DFT results

## Ag2SiTe3 (Cmc2_1)
PBEsol results
formation energy: 0.0 eV per atom

## intermetallic Ni7Li5 (Pmm2)
PBEsol results
formation energy: 0.0 eV per atom

## Ca2PbI6 (calcium lead iodide) (P-31m), nanosheet, layer number N = 1
r2SCAN results
remark: doubtful: it includes the strain energy of another functional's geometry
formation energy: -1.6 eV per atom

## NbCr2W2 (Cm)
MACE-MPA-0 (machine-learned potential) results
formation energy: 0.1 eV per atom

## Sc4ZrAg5 (P4/mmm)
PET-OMat-S (machine-learned potential) results
formation energy: -0.2 eV per atom

## Cd2HgSe2Te (P3m1)
r2SCAN results
formation energy: -0.5 eV per atom

## Zr2ZnN (Cmcm)
optPBE-vdW results
formation energy: -1.1 eV per atom

## intermetallic Mg4La2AuAg (Amm2)
PET-OMAD-S (machine-learned potential) results
formation energy: -0.3 eV per atom

## intermetallic MnAg8 (I4/mmm)
PET-OMat-S (machine-learned potential) results
formation energy: 0.1 eV per atom

## W4SnS10 (tungsten tin sulfide) (Cm), nanosheet, layer number N = 1
rev-vdW-DF2 results
remark: doubtful: it includes the strain energy of another functional's geometry
formation energy: -0.7 eV per atom

## GaAl4N5 (gallium aluminum nitride) (I4/m)
PBEsol results
formation energy: -1.1 eV per atom

## Nb5Ru3 (P4/mmm)
r2SCAN-L results
remark: doubtful: it includes the strain energy of another functional's geometry
formation energy: -0.2 eV per atom

## Cd3Pb4SeTe6 (C2/m)
PBEsol results
formation energy: -0.3 eV per atom

## intermetallic Mg4RhNi (I422)
r2SCAN results
formation energy: -0.3 eV per atom

## Sr2P (strontium phosphide) (Fd-3m)
r2SCAN+D3(BJ) results
formation energy: -1.0 eV per atom

## AsInSeZn (R3m)
LDA results
remark: doubtful: it includes the strain energy of another functional's geometry
formation energy: -0.4 eV per atom

## In3Au6BiSb2 (indium gold bismuth antimonide) (Cm)
PBEsol results
formation energy: -0.1 eV per atom

## AsCa2CdSb (Cmc2_1)
WC results
remark: doubtful: it includes the strain energy of another functional's geometry
formation energy: -0.9 eV per atom

## β-Mn-type Al2CMo3
r2SCAN results
formation energy: -0.2 eV per atom

## intermetallic NbIrCuAl (F-43m)
PET-OMat-S+D3(BJ) (machine-learned potential) results
formation energy: -0.5 eV per atom

## InSn (P-6m2)
PBEsol results
formation energy: 0.0 eV per atom

## Mg5La6Ag (Cmmm)
HSE06 results
remark: doubtful: it includes the strain energy of another functional's geometry
formation energy: -0.2 eV per atom

## wurtzite AlP (P63mc)
r2SCAN results
formation energy: -0.7 eV per atom
lab value: AlP (F-43m): formation enthalpy -166.5 kJ/mol (single crystal, 298 K)

## Au4I8InK2Tl (P222)
r2SCAN results
formation energy: -0.7 eV per atom